Simulation summary

With HISS, we obtain for PtCo6Ir (space group P-6m2) a DOS within ~0.2 eV of EF of 0.200 states/eV per atom, a degree of spin polarisation around EF of -4.29 % and a largest on-site spin moment of 2.199 μ_B. With HSE12s, we obtain for MnP-type PdSi (space group Pnma) (+2.25% uniaxial strain along [010]) a DOS within ~0.2 eV of EF of 0.189 states/eV per atom. Calculations on MgCa2GeN (space group P4/mmm) with optB86b-vdW yield a DOS within ~0.2 eV of EF of 0.474 states/eV per atom. With HSEsol, we obtain for Cu2Ta (space group I4/mmm) a DOS within ~0.2 eV of EF of 0.662 states/eV per atom and a mean Fermi velocity ⟨vF⟩ of 6.246 10⁵ m/s. Calculations on Hf5Cd4Al (space group P4/mmm) (+1.5% biaxial strain in the (001) plane, other dimensions held) with HISS yield a DOS within ~0.2 eV of EF of 0.707 states/eV per atom, an energy relative to the unstrained structure of 6.062 meV per atom and an average in-plane normal stress (+ tensile, − compressive) of 3.037 GPa. With LDA, we obtain for AlCdMg6 (space group P4/mmm) (constrained to the Mg6InAl lattice) a DOS within ~0.2 eV of EF of 0.402 states/eV per atom. With SCAN+rVV10, we obtain for GaHfMg2 (space group P4/mmm) a DOS within ~0.2 eV of EF of 0.409 states/eV per atom and a mean Fermi velocity ⟨vF⟩ of 5.463 10⁵ m/s. Calculations on Rh4NiCu5 (space group P3m1) (-1% biaxial strain in the (0001) plane) with PBEsol (remark: doubtful) yield a DOS within ~0.2 eV of EF of 0.995 states/eV per atom.